Calculated properties

| Crystal | System | Method | Remark | Result |
|---|---|---|---|---|
| one Sr interstitial in carbon-doped oxide (SiCOH) with a methyl-to-Si ratio of 1/3 | electron chemical potential at midgap | r²SCAN+rVV10 on r²SCAN geometries | not checked against measurements; the glass is a bond-switching model | energetically favored charge state 2 e |
| cubic SrTiO₃ (Pm-3m) with a 3.7% Ge fraction on the Ti sublattice (6.2×10²⁰ cm⁻³) | periodic array of neutral dopants, at the undoped r2SCAN lattice, site symmetry m-3m | r2SCAN | not checked against measurements | average distance from Ge to its nearest neighbors 1.911 Å; off-centre displacement of germanium 0.00 Å; average bond length of the replaced host atom before doping 1.953 Å |
| AlN(101̄0) surface passivated with one fluorine atom on every top-layer aluminum and one hydrogen atom on every top-layer nitrogen | etch step *AlF + *N + HF(g) + H2O(g) → *AlF-F + *N-H + H2O(g), where F is shared with Al (HF splitting its H-F bond over AlF and N, with H2O as the proton's relay), 0.93 nm² slab model | r²SCAN+rVV10 | - | product Al-F bond length (new bond) 1.91 Å; product N-H bond length (new bond) 1.03 Å |
| clean wz-ZnO(101̄0) surface | ordered monolayer of the thiol C2H6S (R-SH → RS* + H*, R = ethyl, H* on a surface anion), areal density 2.98 nm⁻², 1-molecule supercell | rev-vdW-DF2 | this kind of calculation missed its lab check; such changes were mostly too negative | WF shift vs. uncoated substrate (flat-band vacuum-level step) -1.13 eV |